Simulation summary

compound  space group  case  functional  remark  result
the gas-phase dissociation Ni(OH)(iPr-amd)⁻ → Ni(iPr-amd)⁻ (rearranged) + OH  -  iPr-amd: N,N'-diisopropylacetamidinato  ωB97M-V//ωB97X-D3(BJ)  not checked against measurements; spin-contaminated; lacks the spin-orbit correction  0 K dissociation energy 4.39 eV
alpha-aluminum(III) oxide  R-3c, rhombohedral  Ga(Al)–Mg(Al) center, charge 0, spin 1/2, about C1 symmetry, nucleus: O with 4 Al at 1.88 to 2.03 Å, 2.48 Å from the atom with the most spin  r²SCAN on HSE06 geometries  -  electric quadrupole interaction constant eQV_zz/h of O-17 -1.15 MHz; Voronoi spin population of the atom 0.164 electrons
hydroxylated monoclinic ZrO2(-111), with 4.5 bridging OH per nm²  -  those unreacted O-H bonds that were held in place (3 per cell) around the step O-HfCl3* + H2O → O-HfCl2(OH)* + HCl (earlier: HfCl4 binds at O-H and loses Cl as HCl), 1.3 nm² cell  finite-field PBEsol  not checked against measurements; the product may have lower forms; each bond is taken as a local mode  ΣI_IR of their stretches (after the step, E ∥ surface normal) 34 km/mol
hydroxylated (010) surface of β-Ga2O3 with terminal and bridging OH densities of 5.8 and 5.8 nm⁻², respectively  -  reaction OH* + tBuOH → OtBu* + H2O (surface group's replacement), 1.37 nm² cell  transition-state theory on HSE06-D3(BJ)//r²SCAN+rVV10  not checked against measurements; the barrier may be largely the molecule's release from another site; the products lie above the transition state  base-10 logarithm of the rate constant (s⁻¹) at 100 °C, with the adsorbed state as the initial state 2.5; base-10 logarithm of the rate constant (s⁻¹) at 200 °C, with the adsorbed state as the initial state 4.7; base-10 logarithm of the rate constant (s⁻¹) at 300 °C, with the adsorbed state as the initial state 6.0; base-10 logarithm of the rate constant (s⁻¹) at 400 °C, with the adsorbed state as the initial state 7.0
ZrN (zirconium(III) nitride)  Fm-3m, cubic  vacancy-mediated Os diffusion, on N's site, paired with a vacancy of N  PBEsol on r²SCAN geometries  not checked against measurements  E_b(solute–vacancy), with E_b > 0 for attraction 0.03 eV
(01-12) GaF3 with one additional GaF3 unit  -  reaction Ga(NMe2)2* + F* + HNMe2(g) → Ga(NMe2)3* + HF(g) at the added Ga atom (originally bonded to 6 F), 2.01 nm² cell  rev-vdW-DF2//r²SCAN+rVV10  not checked against measurements; a state may be metastable  reaction energy of the ligand uptake step 0.84 eV
gaseous NiMe2(cod)  -  name: (1,5-cyclooctadiene)dimethylnickel  ωB97X-D3(BJ)  -  ZPE correction 7.014 eV
Sn-doped antipolar orthorhombic Pbca ZrO2 with 6.25% of the cation sites occupied by Sn  -  clamped to the polar phase's (001) plane at 0% biaxial strain, in its own lowest orientation, one quasi-random Zr30Sn2O64 cell  PBEsol  not checked against measurements  shortest pseudocubic lattice parameter 5.023 Å; intermediate axis length of the pseudocubic unit cell 5.048 Å; longest edge of the pseudocubic cell 5.263 Å
α-cristobalite SiO2(101) with 4.9 single silanols per nm²  -  band of the O-H stretch of weakly hydrogen-bonded OH bonded to Si (the higher in wavenumber of 2 such; 2 modes per cell) at the reacting site after the step O-SiMe3* + AlCl3 → O-AlCl2* + SiMe3Cl (earlier: SiMe3(NMe2) binds at O-H and loses NMe2 as HNMe2), 1.6 nm² cell  r²SCAN+rVV10  not checked against measurements; the product may have lower forms  surface-normal component of the infrared intensity per cell 22 km/mol
isolated CH4 molecule on free-standing 1L h-BN with an 16-atom pyrene-type pore whose 10 rim atoms are each bonded to one H  -  the relaxed defect's two sides differ, and one is called the upper  HSE06-D3(BJ) on r²SCAN+rVV10 geometries  r2SCAN+rVV10 missed its lab check on the few such cases measured; the top lies outside the opening, and another way may avoid it; partly strain, at r2SCAN+rVV10's lattice constant  barrier to pass through the sheet from its physisorption well on the way in from above 0.077 eV
a-InGaZnO (In:Ga:Zn = 5:1:3)  -  Ga atom (neighbours O at 1.79, 1.82 and 1.89 Å; nearest metal Zn at 3.14 Å; 2.32 Å from the defect) with the most spin in its sphere at an O vacancy holding one H (charge 0; as H on metal; the missing O was bonded to 1 Ga and 2 Zn; nearest metals Zn at 1.6 Å, Zn at 2.0 Å, Ga at 2.3 Å, In at 3.1 Å and Ga at 3.4 Å)  r2SCAN  not checked against measurements; a learned potential made the glass; it may ionize in a larger cell; this method's Ga and In couplings were 30 to 70% too small in two measured radicals; the isotropic part lacks core polarization; this form is never the stable one in HSE06  ⁶⁹Ga isotropic HFC constant 1261 MHz; ⁶⁹Ga principal hyperfine coupling (smallest in magnitude) 1208 MHz; intermediate-magnitude principal value of the ⁶⁹Ga hyperfine tensor 1212 MHz; principal value of A(⁶⁹Ga) with the largest magnitude 1363 MHz
oxygen vacancy in amorphous In–La–O (In:La = 5:1)  -  mean over 5 sites with 3 In + 1 La around the O site  HSE06  a learned potential made the glass; not checked against measurements; the RPA puts such levels lower in energy; some of its traps are shallow in r2SCAN, and may ionise in a larger cell; at some sites another trap is over 1 eV lower  E_C − ε(+2/0) after any downhill hop in each charge state -0.41 eV
gas-phase dissociative ionization e⁻ + Hf(NMe2)(OEt) → Hf(OEt) + NMe2⁺ (rearranged) + 2 e⁻  -  -  B2GP-PLYP-D3(BJ)//ωB97X-D3(BJ)  not checked against measurements  thermochemical threshold at 0 K 9.73 eV
amorphous Ga-Zn oxide (Ga:Zn = 5:1)  -  Ga atom (neighbours O at 1.82, 1.82 and 1.89 Å; H at 1.58 Å; nearest metal Ga at 3.12 Å; 1.58 Å from the defect) at an O vacancy holding two H (charge +2; as one H on metal and a hydroxyl; the missing O was bonded to 3 Ga; nearest metals Ga at 1.8 Å, Ga at 2.0 Å, Ga at 2.2 Å, Ga at 3.1 Å and Zn at 3.6 Å)  r2SCAN  such values missed their lab check; a learned potential made the glass  ⁷¹Ga NMR quadrupolar coupling parameter C_Q 14.0 MHz; electric field gradient asymmetry parameter 0.34
Ge(100)-(2×1), with one H on each dimer atom, after replacing 6.3 H per nm² by Cl  -  reaction H(surface) + HCl(g) → Cl(surface) + H2(g), 1.28 nm² cell  RPBE//r²SCAN+rVV10  r2SCAN+rVV10 missed its lab check on metals  average reaction energy from zero to this coverage -0.44 eV; avg. reaction energy, initial coverage 4.7 nm⁻², final coverage as stated -0.35 eV
gaseous SrCl  -  name: strontium monochloride  binary-encounter-Bethe (BEB) theory on G0W0 levels//ωB97X-D3(BJ)  not checked against measurements  incident electron energy at maximum ionization cross section 44 eV
MgZn7Se8  F-43m  P on Zn's site, an ordered alloy, on the 24g site with 4 Se neighbours at a mean 2.46 Å  r2SCAN  -  local magnetic moment on the P atom in charge state 0, within its PAW sphere 0.34 Bohr magnetons
Si(001)–SiO2 interface  -  O atom (bonded to 2 Si at 1.61 to 1.63 Å with an angle of 147°; 3.1 Å from the defect's centre; 1.0 Å into the Si from the interface) at a Si dangling bond (backed by three Si, a model of the Pb1 centre) with B in place of the Si (charge 0; 1.1 Å into the Si from the interface) in a stack  PBEsol ΔSCF on HSE06 geometries  atoms' shifts narrowly missed their lab check; one small model of the interface  ΔBE (O 1s, same atom, with defect minus without) -0.19 eV; O 1s core-level shift in the initial-state approximation, with respect to the same atom in the absence of the defect -0.14 eV; final-state relaxation contribution to the O 1s BE shift vs. the same atom with no defect -0.05 eV
TaSi2 (tantalum disilicide)  P6222, hexagonal  B bound to the Si vacancy, B next to 7 Si and 5 Ta, including the vacancy's formation, B taken from B2H6 with release of H2, removed Si referred to the pure element  r²SCAN+rVV10 on rescaled r²SCAN geometries  not checked against measurements  E_sol (no ZPE) 1.47 eV; solution energy including r2SCAN zero-point energy 1.08 eV
MgF2 (magnesium difluoride)  P42/mnm, tetragonal  rutile-type structure, in shear on (010) along [001], other stresses relaxed  r2SCAN  -  modulus of rigidity at low strain 58 GPa
SiH2Cl2 adsorbed on monolayer MoSe2 (freestanding)  -  coverage 0.66 per nm², intact  r²SCAN+rVV10  -  sum of the net atomic Bader charges over the adsorbate -0.01 e; adsorption-induced vacuum level shift -0.10 eV
I_ad on free-standing ML 2H-MoTe2  -  -  r²SCAN+rVV10 + spin-orbit coupling  such values missed their lab check  charge-state transition level (+/0) referenced to the VBM -0.09 eV; charge-state transition level (+/0) under the CBM 1.13 eV; position of the +1/0 defect transition level relative to E_vac -5.04 eV; charge-state transition level (0/−) referenced to the VBM 0.53 eV; charge-state transition level (0/−) under the CBM 0.51 eV; position of the 0/-1 defect transition level relative to E_vac -4.42 eV
gas-phase Pt(CH2CHCH2)2···Si2H6 adduct formed prior to ligand exchange to PtH(CH2CHCH2) and CH2CHCH2SiH2SiH3  -  singlet  PW6B95-D3(BJ)//ωB97X-D3(BJ)  not checked against measurements  298 K enthalpy referenced to the isolated reactants -38.2 kJ/mol
diffusion of the pair of substitutional S and a vacancy on Si sites in bulk tetragonal WSi2  -  -  PBEsol  the same calculation in r2SCAN missed its lab check  migration activation energy 1.22 eV
hexagonal lanthanum sesquioxide  -  Bi(La), net spin 0 μB at charge 0 and 1 μB at charge -1, in a metastable form at charge 0  HISS  one charge is never the lowest (negative U)  configuration-coordinate difference ΔQ between the q = 0 and q = -1 equilibrium geometries 5.09 amu^½ Å; largest atom displacement on changing charge state, 0/-1 0.31 Å
gas-phase proton-transfer reaction SiHCl(NH2)2 + NH3 → SiH(NH2)3 + HCl  -  -  ωB97M-V//ωB97X-D3(BJ)  -  298 K reaction enthalpy 43.3 kJ/mol; ΔG_rxn (100 °C, 1 bar) 47.7 kJ/mol; ΔG_rxn (200 °C, 1 bar) 48.7 kJ/mol; ΔG_rxn (300 °C, 1 bar) 49.4 kJ/mol; ΔG_rxn (400 °C, 1 bar) 50.0 kJ/mol
the second intermediate in the aqueous cleavage of the Ge-N bond of GeF3-NH2 (a cluster model of the oxidised surface of a nitride of Ge) by F⁻  -  3 further explicit waters, etchant at 1 mol/L, associative path; at this point: adduct  B3LYP-D4/C-PCM  -  Ge–N(leaving group) distance 1.868 Å; d(Ge–O) of the new bond 1.775 Å; angle subtended at the central atom by the added group and the leaving group 122 °
GaN(0001) with three Cl for every four top Ga atoms  -  recoil ejection of GaCl from the surface, kick along the outward normal to the group GaCl as a whole with ligands that it shared with its neighbours, which has 3 Ga-N, 1 Ga-Cl and 1 Cl-Ga bonds to the surface and whose Ga lies 2.12 Å below the highest atom, 1.05 nm² cell at 0 K, one trajectory after a recoil of 8.724 eV, the departing fragment being the kicked atoms with any ligands that hung on them, less any that have broken away  r²SCAN molecular dynamics  may be off, as the trajectory didn't conserve energy well  rise of the departing fragment at a time of 201.44 fs 3.51 Å; rise of the departing fragment at a time of 274.42 fs 4.01 Å; rise of the departing fragment at a time of 395.12 fs 4.50 Å; rise of the departing fragment at a time of 456.87 fs 5.01 Å
surface reaction HfF4* + SiI3* → HfF3* + SiFI3* on the Si-terminated HfSi(210) surface (axes b < c < a)  -  -  optB88-vdW//rev-vdW-DF2  this method puts whole depositions too far uphill; an adsorbate has partly split  reaction energy with each species adsorbed separately 1.02 eV
antipolar orthorhombic (Pbca) ZrO2 with Zn on 3.12% of the cation sites and compensating vacancies on 1.56% of the O sites  -  clamped to the polar phase's (001) plane at +2% biaxial strain, in its own lowest orientation, one quasi-random Zr31ZnO63 cell  LDA  not checked against measurements  shortest pseudocubic lattice parameter 4.904 Å; intermediate axis length of the pseudocubic unit cell 5.114 Å; longest edge of the pseudocubic cell 5.310 Å
zincblende Ge0.5Si0.5  -  Ta(Si), ordered model, charge +1, Ta relaxed off the site, like an interstitial beside a vacancy  HSE06 (partly with r²SCAN force constants) + T-matrix  not checked against measurements; from a small supercell, whose images affect the defect strongly; the real, disordered material conducts heat much less well  minimum resonant phonon-scattering frequency, sharp or broad, from the phase shifts δ(ω) 2.1 THz
gas-phase protolysis Ta((CH3)3CN)(N(CH3)2)3 + CH3CH(CH3)OH → Ta(CH3CH(CH3)O)((CH3)3CN)(N(CH3)2)2 + HN(CH3)2  -  -  transition-state theory with Eckart tunneling on PW6B95-D3(BJ)//ωB97X-D3(BJ)  the same calculation in ωB97M-V missed its lab check on rates; overstated, as the saddle lies below the reactants  log10(k_∞/cm³ molecule⁻¹ s⁻¹) at 100 °C -13.5; log10(k_∞/cm³ molecule⁻¹ s⁻¹) at 200 °C -14.1; log10(k_∞/cm³ molecule⁻¹ s⁻¹) at 300 °C -14.5; log10(k_∞/cm³ molecule⁻¹ s⁻¹) at 400 °C -14.7